Compound & Case & Method & Remark & Reaction energy of the ligand's uptake [eV] \\
\hline
a-HfF$_{4}$ & reaction HfCl* + F* + HCl(g) → HfCl2* + HF(g) at a top Hf atom (originally bonded to 6 F), 1.39 nm² supercell & HSE06-D3(BJ)//r²SCAN+rVV10 & not checked against measurements; one site of one small amorphous model & 0.15 \\
fluorinated m-ZrO$_{2}$(-111) with 18.0 F/nm² & reaction Zr(hfac)3* + F* + Hhfac(g) → Zr(hfac)4* + HF(g) at a top Zr atom (originally bonded to already come out onto the surface, 6.4 Å from its site, and has 6 F), reconstructed surface, 1.33 nm² cell & r²SCAN+rVV10 & not checked against measurements; crowded by its periodic images; the surface has many rebuilt forms, and lower ones may exist; the surface is metastable, as it has a lower form & 0.65 \\
amorphous HfO$_{2}$ film surface carrying 6.7 fluorine atoms per nm² & reaction Hf(OCH3)3* + F* + CH3OH(g) → Hf(OCH3)4* + HF(g) at a top Hf atom (originally bonded to 5 F and 1 O), 1.19 nm² supercell & r²SCAN+rVV10 & not checked against measurements; one patch of a glass that a learned potential made; the surface is metastable, as it has a lower form & 0.33 \\
clean bixbyite In$_{2}$O$_{3}$(111) & reaction In(SCH3)* + CH3SH(g) → In(SCH3)2* + H* (on O) at a top In atom (originally bonded to 5 O), 1.78 nm² supercell & rev-vdW-DF2//r²SCAN+rVV10 & not checked against measurements; a state may be metastable & -1.25 \\